Q: What does r²SCAN give for NaIrS2 (P63/mmc, no. 194)?
A: The hole effective mass mh* harmonically averaged over directions is 1.057 m_e.

Task: estimate the r²SCAN result for BaSr5S2Se4 (C2/m).
Answer: hole effective mass mh* harmonically averaged over directions 0.571 m_e, Γ-point frequency of the computational cell's topmost phonon branch 201.8 cm-1 and E_mix (ref. Ba3SSe2 and Sr3SSe2, both Immm) 9.667 meV atom⁻¹

Task: estimate the r²SCAN result for CaMg2BiAs (P3m1, no. 156).
Answer: hole effective mass mh* harmonically averaged over directions 0.227 m_e, Voigt–Reuss–Hill shear modulus 31.54 GPa, aggregate Young's modulus Y (VRH) 77.03 GPa, elastic modulus C11 89.61 GPa and elastic modulus C12 31.67 GPa

Q: What does AM05 give for Ba6Bi3IBr2 (C2/m)?
A: The hole effective mass mh* harmonically averaged over directions is 0.471 m_e.

Q: What does GGA-PBEsol give for Pb2AlTaO6 (Fm-3m, no. 225)?
A: The hole effective mass mh* harmonically averaged over directions is 0.430 m_e, the Voigt–Reuss–Hill shear modulus is 98.01 GPa, the aggregate Young's modulus Y (VRH) is 250.6 GPa, the elastic modulus C11 is 297.9 GPa and the elastic modulus C12 is 133.8 GPa.

Task: estimate the r²SCAN result for K4HgSb2 (R-3m, no. 166) (remark: doubtful).
Answer: hole effective mass mh* harmonically averaged over directions 1.586 m_e

Q: What does mBJ give for Mg8Te7O (P3m1, no. 156) (remark: doubtful)?
A: The hole effective mass mh* harmonically averaged over directions is 0.687 m_e.

Task: estimate the LDA result for Rb2AsI5 (I4mm).
Answer: hole effective mass mh* harmonically averaged over directions 0.946 m_e

Task: estimate the optPBE-vdW result for Mg3Be2CdTe6 (Cm, no. 8).
Answer: hole effective mass mh* harmonically averaged over directions 0.418 m_e and E_mix (ref. Be5CdTe6 and Mg5CdTe6, both P31m) 38.99 meV atom⁻¹

Q: What does r²SCAN give for SrGaAlTe2S2 (Pnc2, no. 30) (remark: doubtful)?
A: The hole effective mass mh* harmonically averaged over directions is 1.034 m_e.

Q: What does GGA-PBEsol give for Cs3KPb4O6 (R3, no. 146)?
A: The hole effective mass mh* harmonically averaged over directions is 0.352 m_e, the Voigt–Reuss–Hill shear modulus is 8.97 GPa, the aggregate Young's modulus Y (VRH) is 23.27 GPa, the Γ-point frequency of the computational cell's topmost phonon branch is 576.5 cm-1, the E_mix (ref. K2Pb2O3 and Cs2Pb2O3, both I213) is 8.793 meV atom⁻¹ and the ν (Hill average) is 0.297.

Q: What does LDA give for Al3P2As (Imm2, no. 44)?
A: The hole effective mass mh* harmonically averaged over directions is 0.351 m_e, the Voigt–Reuss–Hill shear modulus is 45.18 GPa, the aggregate Young's modulus Y (VRH) is 115.2 GPa, the ν (Hill average) is 0.275 and the hardness (Vickers, empirical estimate) is 6.823 GPa.

Task: estimate the GGA-PBEsol result for SrCaAuBi (F-43m, no. 216) (remark: doubtful: the gap is so narrow that the bands may be inverted).
Answer: hole effective mass mh* harmonically averaged over directions 0.134 m_e

Task: estimate the AM05 result for LiZnNO4 (I-4, no. 82) (remark: doubtful).
Answer: hole effective mass mh* harmonically averaged over directions 3.485 m_e

Task: estimate the r²SCAN result for In3GaAl2As6 (Pmm2).
Answer: hole effective mass mh* harmonically averaged over directions 0.136 m_e, Voigt–Reuss–Hill shear modulus 36.28 GPa, aggregate Young's modulus Y (VRH) 92.01 GPa, ν (Hill average) 0.268 and hardness (Vickers, empirical estimate) 5.478 GPa

Task: estimate the vdW-DF-C09 result for ScAgSe2 (P-421m, no. 113).
Answer: hole effective mass mh* harmonically averaged over directions 0.489 m_e

Q: What does r2SCAN+D3(BJ)-ATM+SOC give for Rb2ZrCl2I4 (C2/m) (remark: doubtful)?
A: The hole effective mass mh* harmonically averaged over directions is 1.647 m_e.

Q: What does vdW-DF2 give for Sc3YAl2N6 (P-3m1)?
A: The hole effective mass mh* harmonically averaged over directions is 0.455 m_e.

Task: estimate the GGA-PBEsol result for Na3Li2InO4 (C2, no. 5) (remark: doubtful).
Answer: hole effective mass mh* harmonically averaged over directions 1.657 m_e

Q: What does rMS-RPBEl give for Mg4Cu4AsP3 (I4mm, no. 107) (remark: doubtful: the gap is so narrow that the bands may be inverted)?
A: The hole effective mass mh* harmonically averaged over directions is 0.107 m_e.

Task: estimate the GLLB-SC result for Be2Cd2STe3 (Pmm2).
Answer: hole effective mass mh* harmonically averaged over directions 0.325 m_e

Q: What does GGA-PBEsol give for CuMg2GaS4 (I-4, no. 82) (remark: doubtful)?
A: The hole effective mass mh* harmonically averaged over directions is 0.739 m_e.

Q: What does GGA-PBEsol give for CuAlI4 (I-4, no. 82) (remark: doubtful)?
A: The hole effective mass mh* harmonically averaged over directions is 0.936 m_e.

Q: What does r²SCAN give for GaAlBN3 (Imm2, no. 44)?
A: The hole effective mass mh* harmonically averaged over directions is 0.633 m_e.

Task: estimate the r²SCAN result for KAlS2 (P-4m2, no. 115) (remark: doubtful).
Answer: hole effective mass mh* harmonically averaged over directions 1.546 m_e

Q: What does rev-vdW-DF2 give for silver(I) cyanide (P6mm, no. 183)?
A: The hole effective mass mh* harmonically averaged over directions is 1.339 m_e, the elastic modulus C11 is 19.64 GPa, the elastic modulus C12 is 5.78 GPa, the elastic modulus C13 is 4.07 GPa and the elastic modulus C33 is 490.5 GPa.

Q: What does LDA give for Sr2LaNbO6 (R-3, no. 148) (remark: doubtful)?
A: The hole effective mass mh* harmonically averaged over directions is 3.120 m_e.

Task: estimate the HISS result for Al2Si2S3O3 (P1, no. 1).
Answer: hole effective mass mh* harmonically averaged over directions 1.109 m_e, Voigt–Reuss–Hill shear modulus 64.36 GPa, aggregate Young's modulus Y (VRH) 162.3 GPa, Γ-point frequency of the computational cell's topmost phonon branch 903.7 cm-1, ν (Hill average) 0.261 and isotropic aggregate VP 8.169 km s⁻¹

Q: What does LDA give for Cs2HfBr4I2 (I4/mmm)?
A: The hole effective mass mh* harmonically averaged over directions is 1.035 m_e.

Q: What does r2SCAN+SOC give for RbKAu2SeS (Amm2, no. 38)?
A: The hole effective mass mh* harmonically averaged over directions is 0.867 m_e.

Q: What does rVV10 give for ZrSn2S6 (R-3, no. 148) (remark: doubtful: the gap is so narrow that the bands may be inverted)?
A: The hole effective mass mh* harmonically averaged over directions is 0.482 m_e.

Task: estimate the SCAN+rVV10 result for MgPbS2 (P63mc, no. 186).
Answer: hole effective mass mh* harmonically averaged over directions 0.893 m_e